Computed values

Crystal, Symmetry, System, Theory, Result
palladium (Pd), -, (111) surface plane, the study of adsorption in BEEF-vdW (on RPBE's structures), spread of the adsorption energy of H over BEEF-vdW's ensemble 0.08 eV; spread of the adsorption energy of H less that of S over BEEF-vdW's ensemble 0.16 eV
As2 Mg1 Ni5(100) surface, "P2_1/m, no. 11", slab: large, the study of adsorption in BEEF-vdW (on RPBE's structures), spread of the adsorption energy of H over BEEF-vdW's ensemble 0.11 eV; spread of the adsorption energy of S over BEEF-vdW's ensemble 0.19 eV; spread of the adsorption energy of H less that of S over BEEF-vdW's ensemble 0.21 eV
In1 Pd3 Sc4(110) surface, "Im-3m, no. 229", slab: large, the study of adsorption in BEEF-vdW (on RPBE's structures), spread of the adsorption energy of H over BEEF-vdW's ensemble 0.11 eV; spread of the adsorption energy of O over BEEF-vdW's ensemble 0.31 eV; spread of the adsorption energy of H less that of O over BEEF-vdW's ensemble 0.21 eV
Mg1 Sn1 Zn1(110) surface, "F-43m, no. 216", -, the study of adsorption in BEEF-vdW (on RPBE's structures), spread of the adsorption energy of H over BEEF-vdW's ensemble 0.07 eV; spread of the adsorption energy of CO over BEEF-vdW's ensemble 0.11 eV; spread of the adsorption energy of H less that of CO over BEEF-vdW's ensemble 0.09 eV